Calculated properties

Formula	Space group	System	Functional	Remark	Result
P21/c Hf0.5Zr0.5O2 with 6.25% of the cations replaced by Ge	-	ε_xx = ε_yy = +1% referred to the polar phase's (001) plane, this phase's own lowest-energy orientation, one SQS realization, Hf15Zr15Ge2O64	HSE06 on r²SCAN+rVV10 geometries	not checked against measurements	highest filled level relative to the polar Pca21 film's (aligned at the anions) 0.06 eV; lowest empty level relative to the polar Pca21 film's (aligned at the anions) -0.18 eV
substitutional Cr on the Hf site in freestanding 1T-HfS2 monolayer	-	-	rev-vdW-DF2	such values missed their lab check	transition level above valence band (+1/-1) -0.23 eV; transition level below conduction band (+1/-1) 1.45 eV; transition level relative to the vacuum level (+1/-1) -6.75 eV
(001)-(2×1) surface of Si, clean away from the reaction site	-	reaction Br* + H* → HBr(g) (recombinative desorption) at facing atoms of two dimer rows (Ge-Br and Ge-H), in-plane supercell area 2.36 nm²	HSE06-D3(BJ)//r²SCAN+rVV10	not checked against measurements; a bare dimer is flat rather than buckled in some state; a state with two lone dangling bonds may have a lower, spin-polarized form	reaction energy (to the separated products) 1.94 eV
the reaction cyclo[C(CHCH3)CCCHCH]* → cyclo[C(CHCH2)CCCHCH]* + H* on Si-terminated NiSi2(111)	-	-	r²SCAN+rVV10//rev-vdW-DF2	the same calculation in rev-vdW-DF2 missed its lab check	activation barrier from the adsorbed reactant 1.21 eV
dissociation of CH3CH2CH2CH* into CH3CH2CH2C* and H* on the Si-terminated HfSi(210) surface (lattice parameters b < c < a)	-	-	optB88-vdW//rev-vdW-DF2	the same calculation in rev-vdW-DF2 missed its lab check	activation barrier from the adsorbed reactant 1.13 eV
clean (010) face of orthorhombic NiSi (Pnma, shortest axis b)	-	N atom (bonded to 2 Si and 2 Ni of the surface) of adsorbed atomic N, surface coverage 0.89 nm⁻²	PBEsol ΔSCF on r²SCAN+rVV10 geometries	not checked against measurements; the thin slab distorts; the surface is metastable, as it has a lower form	core-level N 1s binding-energy shift (relative to N bonded to 3 H in gaseous NH3, after adding the adsorbate-free surface's work function) -3.90 eV
Hf-substituted perovskite SrTiO3 (1 Hf on Ti sites per 4 formula units)	-	(111) film clamped to the lattice of SrRuO3, space group P1, pseudocubic axes a ≤ b ≤ c, single domain at 0 K and fixed strain	r²SCAN+rVV10 with PBEsol's Born charges and ε∞	this method missed its lab check; a very soft mode makes the permittivity uncertain normal to the film; functionals disagree over twofold along one direction; for one orientation of the dopants; the cell is polar, so this may be a frozen ferroelectric's response; omits the quantum motion that keeps real SrTiO3 non-polar	mean static permittivity 392; static permittivity normal to the film 520; static permittivity along a 710; static permittivity along b 416; static permittivity along c 54.9
α-Al2O3(0001) slab with a fluorinated surface holding 10.2 F per nm²	-	reaction Al* + 3 F* + 2 H(Me2amd)(g) → Al vacancy + AlF(Me2amd)2(g) + 2 HF(g) (Me2amd = N,N'-dimethylacetamidinate) at a top Al atom (originally bonded to 3 F and 3 O), with surface reconstruction, 1.37 nm² surface cell	ωB97M-V//r²SCAN+rVV10	r2SCAN+rVV10 missed its lab check on which materials etch; the starting site has a lower form; the surface has many rebuilt forms, and lower ones may exist	overall reaction energy per atom removed 4.80 eV
adsorbate-free Ru(0001) against model SiOCH (methylated a-SiO2, 2.8 Si-bound CH3 and 1.4 OH per square nanometre)	-	initial uptake of RuO4 after the inhibitor 3-hexyne (100 Pa; a full layer wherever it stays), precursor gas at 10 Pa	transition-state theory on r²SCAN+rVV10 (no better than guessing on published processes)	this method missed its lab check on sticking probabilities; first steps on ideal surfaces, not a film's selectivity; one patch of a glass that a learned potential made; the slab may have a lower form; this approach missed its lab check on selectivity; uptake on Ru(0001) is rough; uptake on SiOCH may be too low	log10 of the uptake rate on Ru(0001) over that on SiOCH (150 °C) 13.2; log10 of the uptake rate on Ru(0001) over that on SiOCH (250 °C) 11.5; log10 of the uptake rate on Ru(0001) over that on SiOCH (350 °C) 10.2
VN	P-6m2	W diffusion by exchange with a vacancy, on the V sublattice, in a pair with one V vacancy	HSE06 on r²SCAN geometries	not checked against measurements; a hybrid on so coarse a k-mesh is unreliable in a metal; activation energies built on it missed their lab check	migration barrier (along [001]) 3.93 eV; top of the highest hop in which the guest moves (above the lowest guest-vacancy pair) 3.93 eV
InGaZnO4	P2/m	pair made of Li on the Zn site and Sn on the In site, cation-ordered phase, lowest-total-energy configuration at each defect charge	DD-r²SCAN	the pair may not be bound; not checked against measurements	transition level above valence band (+1/0) 0.80 eV; pressure coefficient of the transition level's height above the valence band (+1/0) -22 meV/GPa; pressure coefficient of the transition level's depth below the conduction band (+1/0) 45 meV/GPa
atomic O adsorbed on Si-terminated IrSi(011) (axes b < a < c)	-	slab cell with a surface area of 1.57 nm²	rev-vdW-DF2	not checked against measurements; the surface itself rearranges	mean formation energy per adsorbate (7.6 per nm², against O2(g)) -2.54 eV; mean formation energy per adsorbate (10.2 per nm², against O2(g)) -2.49 eV